Computed values

Calculations on an In atom (bonded to 5 O; to 6 O without the defect; 2.59 Å from the defect) at an O vacancy holding one H (charge -1; as H on metal; the missing O was bonded to 1 In, 1 Ga and 2 Zn; nearest metals Zn at 1.7 Å, Zn at 1.8 Å, Ga at 1.8 Å, In at 2.6 Å and Zn at 3.3 Å) in amorphous InGaZnO4 (cooled at 270 K/ps) with r2SCAN (remark: not checked against measurements; a learned potential made the glass; it may ionize in a larger cell; metals trap two of the electrons, and in HSE06 such forms are almost never as stable as charge +1; without the cell's charged background, about 0.2 eV higher per unit of positive charge; with the core hole its sign may differ) yield an initial-state indium 1s core-electron binding energy minus its mean value in the film without defects of -0.03 eV and an In 1s BE shift (initial state only, same atom, defective minus pristine) of 0.03 eV.